Computed values

indium titanate (space group #62) | DFT (r2SCAN) | shear modulus G: 81 GPa | E: 213 GPa
Pt$_2$Rh$_5$ (space group #12) | DFT (r2SCAN) | shear modulus G: 140 GPa | E: 359 GPa
OsNiBa$_2$O$_6$ (space group #164) | DFT (r2SCAN) | shear modulus G: 51 GPa | E: 136 GPa
Ta$_5$Sr$_2$O$_9$ (space group #123) | DFT (r2SCAN) | shear modulus G: 120 GPa | E: 304 GPa
SnPt$_5$P (space group #123) | DFT (r2SCAN) | shear modulus G: 42 GPa | E: 118 GPa
FeCaSi (space group #129) | DFT (r2SCAN) | shear modulus G: 44 GPa | E: 106 GPa
HoTeO$_3$Cl (space group #62) | r2SCAN+rVV10 | shear modulus G: 18 GPa | E: 49 GPa
copper cadmium tin selenide (space group #121) | DFT-LDA | shear modulus G: 23 GPa | E: 63 GPa